Compound  System  Method  Remark  Result
clean (110) facet of RuAl  ordered monolayer of the amine C12H27N (R-NH2 → RNH2*, R = dodecyl), 3.99 molecules per nm², 1 per cell  r2SCAN+rVV10 on rev-vdW-DF2 geometries  not checked against measurements; r2SCAN+rVV10's magnetism here may be an artefact  reaction energy per molecule relative to the uncoated surface and gas-phase molecules (negative = favorable) -2.10 eV; Φ_bare 4.81 eV
W(110) with an adatom  reaction W* + 6 CO(g) → W(CO)6(g) at the added W atom (originally bonded to 4 W), 1.77 nm² cell  RPBE//r2SCAN+rVV10  not checked against measurements  total reaction energy per atom removed -5.34 eV
amorphous Al2O3 with 7.2 F per nm²  C atom (in CF; bonded to F, and to O and Al of the surface) of reacted CF2 (split into CF (on Al and O) and F (on Al)), coverage 0.90 per nm²  r2SCAN on r2SCAN+rVV10 geometries  one small patch, and a learned potential made the glass; the surface is metastable, as it has a lower form; other products may be lower  ground-state QTAIM charge of C 1.18 e
SiH2I adsorbed on Si-terminated Mo3Si(110) precovered with 3.7 PF3 per nm²  1.35 nm² cell  rev-vdW-DF2  -  adsorbate net charge from Bader charge analysis -0.21 e; work-function difference between the surface with and without the adsorbate -0.01 eV; ω_max of the adsorbate (harmonic) 2145 cm^-1
hydroxylated monoclinic HfO2(-111), with 2.3 terminal OH and 2.3 bridging OH per nm²  I atom (in I3Si; bonded to Si; one of 2 alike) of reacted SiI4 (split into I3Si (on Hf and O) and I (on Hf)), coverage 0.76 per nm²  r2SCAN+rVV10  other products may be lower  I–Si bond length 2.42 Å; height along the surface normal, measured from the adsorbate-free slab's topmost heavy atom 1.7 Å
wurtzite Al0.75Sc0.25N with Mg on 2.08% of the cation sites and Zr on 2.08% of the cation sites  stress-free, one quasi-random Al34Sc12ZrMgN48 cell, uniform polarization reversal through the layered hexagonal structure  r²SCAN  not checked against measurements  ferroelectric switching barrier 117.9 meV per formula unit; energy of the polarization-reversed state with respect to the starting state, for a fixed dopant arrangement 6.9 meV per formula unit; spontaneous polarisation along c, taken as half the switched charge 115.1 μC/cm2
indium zinc oxide (amorphous, 1 In per 1 Zn)  In atom (bonded to 5 O; 3.92 Å from the defect) at an O vacancy with one H 2.2 Å away (charge -1; as H on metal; the missing O was bonded to 2 In and 1 Zn; the metals nearest to the vacant site are In at 1.6 Å, In at 1.8 Å, Zn at 2.3 Å, In at 3.2 Å and In at 3.3 Å)  LAK on r2SCAN geometries  such values missed their lab check, which had only other elements; a learned potential made the glass; the structure isn't a minimum in HSE06; it may ionize in a larger cell; metals trap two of the electrons, and in HSE06 such forms are almost never as stable as charge +1  ¹¹⁵In quadrupolar coupling constant C_Q -200 MHz
gas-phase ion-pair formation e⁻ + Co(CO)2(NO)(SMe2) → Co(CO)(NO)(SMe2)⁻ + CO⁺ + e⁻  -  ωB97M-V//ωB97X-D3(BJ)  not checked against measurements; spin-contaminated  thermodynamic energy threshold E_thr at 0 K 14.77 eV
product complex of the gas-phase reaction Ti(N(CH3)2)4 + Si(NH2)4 → Ti(N(CH3)2)3(NH2) + Si(NH2)3(N(CH3)2)  singlet; second reactant: a molecular model of an amino group; surface modeled: silicon nitride  ωB97X-D3(BJ)  -  d(Ti–N) for the bond broken by the reaction 4.45 Å; Mayer bond order of the Ti–N bond broken in the reaction 0.00; d(Si–N) for the bond broken by the reaction 3.72 Å; Mayer bond order of the Si–N bond broken in the reaction 0.00; Ti–N separation for the bond created by the reaction 1.92 Å; Ti–N Mayer BO (bond made in the reaction) 1.03
oxygen vacancy near the a-ZrO₂/a-Al₂O₃ interface  1.9 Å into the amorphous Al2O3 from interface 1  TASK  one site in one model; shallow levels aren't counted; includes a wider rearrangement of the stack; a lower structure may be missing  stable charge state at the a-ZrO₂ VBM 2 e; q(E_F = E_CBM), a-ZrO₂ 0.00 e
Cl–Si(100)(2×1) with one Si–Cl bond per dimer atom  C atom (in C2H2; bonded to H and C, and to Cl of the surface) of reacted C2H2 (turned into C2H2Cl (with Cl from the slab, on Si)), coverage 0.85 per nm²  HSE06 ΔSCF on r2SCAN+rVV10 geometries  other products may be lower; less sure, as electrons probably drifted into a level that the hole pulls down  binding energy E_b of the carbon 1s level with respect to the vacuum level of the surface without adsorbates (calibrated to one measured line) 290.88 eV
CH2CH2I adsorbed on Ir(111) precovered with 4.8 I per nm²  1.03 nm² cell  rev-vdW-DF2  this method missed its lab check on clean surfaces  formation energy taking CH₄(g), HI(g) and H₂(g) as reference states 1.16 eV; shift in adsorption energy vs. the clean surface (positive if weaker) 0.75 eV